At the r²SCAN-D4//PBE0-D3(BJ) level, the gas-phase reaction Ge(NEt2)4 + NH3 → Ge(NH2)(NEt2)3 + HNEt2 (remark: not checked against measurements; the barrier from the reactants' complex may be much higher) shows a single-step enthalpy barrier at 298 K from separated reactants of 126.7 kJ mol⁻¹.
According to CCSD(T)//ωB97X-D3(BJ), BCl3 + SiH3N(CH3)2 → BCl2N(CH3)2 + SiH3Cl (gas-phase ligand exchange) (remark: not checked against measurements) has an activation enthalpy at 298 K relative to the separated reactants on the singlet surface of -26.0 kJ mol⁻¹.